Simulation summary

## polar o-phase (Pca21) ZrO2 (011) film with 8 layers of metal ions and vacuum on both sides, spontaneous polarization along c, positive termination gains 1 F⁻ and negative termination gains 1 H⁺, both per 38 Å²
one-shot HSE06 on r2SCAN+rVV10 orbitals and geometries results
remark: not checked against measurements; the bare film is only metastable
E(products) − E(reactants) per pair of charges put on the faces when the bare slab takes up HF: -3.056 eV

## isolated slab with 8 metal-atom layers built from bulk P42/nmc Hf0.5Zr0.5O2 in the (100) orientation, indexing cell 3.6 × 3.6 × 5.2 Å, Hf–Zr alternating-plane order, faces terminated with 1 × (2 N in place of 3 O) each per 37 Å² cell
PBEsol on r2SCAN+rVV10 geometries results
remark: not checked against measurements; the bare film is only metastable; it may have no barrier to the lower form; only metastable
reaction energy per 3 O replaced by 2 N in the bare film, consuming NH3 and releasing H2O (negative if favorable): 3.916 eV

## polar o-phase (Pca21) HfO2 (101) film with 8 layers of metal ions and vacuum on both sides, P ∥ c, OH⁻(ads) on the P+ face and H⁺(ads) on the P− face, 2 of each per 36 Å² cell
HSE06 on r2SCAN+rVV10 geometries results
remark: not checked against measurements; includes the effect of the field from its faces' net charge; the bare film is only metastable
E(products) − E(reactants) per pair of charges put on the faces when the bare slab takes up H2O: -1.868 eV